First-principles data

At the DD-PBE0 on HSE06 geometries level, Si on C's site next to Ti on Si's site in 4H-SiC in P63mc (4H polytype, charge +1, spin 1/2, on the quasi-cubic site of C and the quasi-cubic site of Si, about C3v symmetry, nucleus: Si with 4 C at 1.84 to 1.98 Å and 1 Ti at 2.57 Å, 4.62 Å from the atom with the most spin, mean of 3 alike) shows an atomic spin population (Voronoi partitioning) of 0.015 electrons.
According to r²SCAN on HSE06 geometries, Tc incorporated on the Hf sublattice in m-HfO<sub>2</sub> (charge +1, spin 1, about C1 symmetry, nucleus: Tc with 7 O at 1.93 to 2.15 Å, part of the defect and with the most spin) has an atomic spin population (Voronoi partitioning) of 1.559 electrons.
According to DD-PBE0 on HSE06 geometries, the vacancy–Mg complex (Va<sub>P</sub>–Mg<sub>Ga</sub>) in GaP (charge -1, spin 1/2, about Cs symmetry, nucleus: Ga with 3 P at 2.38 to 2.41 Å, with the most spin) has an atomic spin population (Voronoi partitioning) of 0.348 electrons.
According to r²SCAN on HSE06 geometries, a substitutional W dopant in diamond (C) (charge +1, spin 1/2, about D2d symmetry, nucleus: C with 4 C at 1.53 to 1.56 Å, 2.97 Å from the atom with the most spin, mean of 4 alike) has an atomic spin population (Voronoi partitioning) of -0.001 electrons.